First-principles data

r2SCAN+rVV10 run on TiMnInC (space group P6_3mc) finished: net magnetic moment = 0.79 μB/atom